DFT results

DFT (r2SCAN) run on Nb2RhTe4 (C2/m) finished: volume-normalised absorption cross-section of a small spherical particle in water over 400–700 nm = 12 μm²/μm³, volume-normalised absorption cross-section of a small spherical particle in water over 700–1350 nm = 5.6 μm²/μm³
DFT (r2SCAN) run on RbAu2Pb2 (C2/m) finished: ρλ along the worst axis = 70.7 ×10⁻¹⁶ Ω m²